GaCuHf2 in Fm-3m was studied in DFT (r2SCAN), where its room-temperature resistivity equals 43.3 uOhm cm.
wurtzite GaAs in P63mc (-1.5% biaxial strain in the (11-20) plane, other dimensions held) was studied in DFT (r2SCAN), where its average nearest-neighbor distance ⟨d_NN⟩ equals 2.423 Å, its shortest As nearest-neighbour distance equals 2.423 Å and its d_max from As to its first coordination shell equals 2.432 Å.
Within hybrid DFT (HSE06), CdBeO2 in I-42d is found to have a calculated E_gap of 2.89 eV.
Within DFT (PBEsol), Sn2InAu in P4/mmm is found to have a shear modulus (VRH average) of 10.48 GPa, a modulus of elasticity (Hill average) of 29.63 GPa, a stiffness matrix element C11 of 71.83 GPa, a stiffness matrix element C12 of 52.85 GPa, a stiffness matrix element C13 of 50.18 GPa and a stiffness matrix element C33 of 65.21 GPa.
Within WC, PtNiNb6 in Pm-3 (remark: doubtful: it includes the strain energy of another functional's geometry) is found to have a heat of formation of -0.24 eV per atom.
MgSr5 in P-6m2 was studied in hybrid DFT (HSE06), where its heat of formation equals 0.05 eV per atom.
Within SevenNet-0 (machine-learned potential), Al in P6/mmm (remark: without LO-TO splitting) is found to have a highest phonon wavenumber at q = 0 (without LO–TO splitting) of 264 1/cm.
Within PET-OMat-S (machine-learned potential), CuNb8 in I4/mmm is found to have a heat of formation of 0.04 eV per atom.
Within DFT (LDA), ZnAuNiY in R3m (remark: without LO-TO splitting) is found to have a highest phonon wavenumber at q = 0 (without LO–TO splitting) of 237 1/cm.
Within HISS, Mg3Sr2O5 in Immm (+1.6% uniaxial strain along [001]) is found to have a min. optical phonon freq. at Γ (imag. as negative) of -90.75 1/cm.
Within hybrid DFT (HSE06), Al5MoTi2 in Pmmm (remark: without LO-TO splitting) is found to have a highest phonon wavenumber at q = 0 (without LO–TO splitting) of 369 1/cm.
Within AM05, InTlSeI6 in I-4 (remark: doubtful: it includes the strain energy of another functional's geometry) is found to have a heat of formation of -0.30 eV per atom.
Within AM05, Hg3GaAu4Mg4 in P-43m (remark: doubtful) is found to have a DOS near E_F (about ±0.4 eV) of 0.419 states/eV per atom.
In the lab, unstrained PbS (NaCl type, Fm-3m) shows a band gap of 0.42 eV (300 K, direct). Within DFT (r2SCAN), galena (lead sulfide) (-1% biaxial strain in the (111) plane) is found to have a calculated E_gap of 0.53 eV.
Within WC, LaPtGe3 in I4mm (-1.5% uniaxial strain along [001]) is found to have a DOS near E_F (about ±0.2 eV) of 0.290 states/eV per atom.
MnCu2Ba2O2Se2 in I4/mmm was studied in DFT (PBEsol), where its bulk modulus B_0 equals 75 GPa.